NbRuGe (space group P-6m2); WC; energy of formation: -0.42 eV per atom
O<sub>4</sub>Sn<sub>3</sub>Zn (space group No. 38), -2% biaxial strain in the (001) plane; HSE06+D3; longest distance from Zn to its first shell of neighbours: 2.013 Å; strain normal to the (001) plane: 0.756 %
Bi<sub>3</sub>In<sub>4</sub>P (space group No. 215); optB88-vdW; lowest optical phonon at the zone centre (negative if imaginary): 15.76 cm⁻¹
AlHI (space group No. 71); DFT-r2SCAN (remark: doubtful: it relaxed to a cell whose proportions differ from the given one's by over 8%); volume: 31.8 Å³ per atom
AlGaGe<sub>2</sub>Ta<sub>8</sub> (space group No. 89), +1.2% biaxial strain in the (001) plane; DFT-PBEsol; density of states within about 0.4 eV of the Fermi level: 0.611 states/eV per atom; mean in-plane stress, positive in tension: 4.512 GPa
beta-krypton difluoride; DFT (LDA); theoretical band gap: 2.37 eV
LaGa2Ge2 (space group I4/mmm); optB88-vdW; density of states within about 0.2 eV of the Fermi level: 0.363 states/eV per atom
Cd3Zn3S2Se4 (space group P3m1); Stillinger-Weber (force field); lowest optical phonon at the zone centre (negative if imaginary): 36.50 cm⁻¹
CaSiF6 (space group #225); DFT-HSE06; mean electron mass: 0.63 electron masses
Ir<sub>5</sub>RhSi<sub>4</sub> (space group No. 12), +3.6% biaxial strain in the (001) plane; r2SCAN+SOC; density of states within about 0.2 eV of the Fermi level: 0.228 states/eV per atom
Ni3Sn (space group Pm-3m), on the lattice of Ni3Ga; DFT-PBEsol; lowest optical phonon at the zone centre (negative if imaginary): 189.3 cm⁻¹
NiO<sub>3</sub>Zr (space group No. 148), +1.5% biaxial strain in the (10-10) plane; MACE-MPA-0 (machine-learned potential) (remark: without LO-TO splitting); top optical phonon: 611 cm⁻¹